Compound, Symmetry, Theory, Remark, Electron effective mass [m_0]
tetragonal Sr2SbBr, I41/amd, DFT (PBEsol), doubtful, 0.36
tetragonal In2Se5, I4/m, r2SCAN meta-GGA, -, 0.22
trigonal CsKLiInCl6, P3m1, TM, -, 0.63
monoclinic Au2Al2SeS3, C2, DFT (PBEsol), -, 0.27
RbFeTe2, C2/c, r²SCAN+rVV10, doubtful, 2.14
trigonal In2ZrBr6, P-3m1, DFT-LDA, -, 0.66
rhombohedral CsLi2Sb, R-3m, r2SCAN meta-GGA, -, 0.27
InGa4N5, I-4m2, r²SCAN+SOC, -, 0.14
tetragonal BeAg2Br4, I-42m, rSCAN, -, 0.31
trigonal CoAg3C6As6, P-31m, DFT-LDA, doubtful: it relaxed to a cell whose proportions differ from the given one's by over 8%, 0.89
tetragonal SrCaTe6, P-4, DFT-LDA, -, 0.16
orthorhombic Sc2Se2Te, Immm, r2SCAN meta-GGA, -, 0.60
monoclinic Al2Se2S, Cm, HSE06+D3(BJ), -, 0.49
trigonal Mg2SCl2, P-3m1, r²SCAN+rVV10, -, 0.49
tetragonal NaAg4Br5, I4/mmm, EV93, -, 0.26
trigonal Cd3Mg3S5Te, P3m1, BEEF-vdW, doubtful: the gap is so narrow that the bands may be inverted, 0.14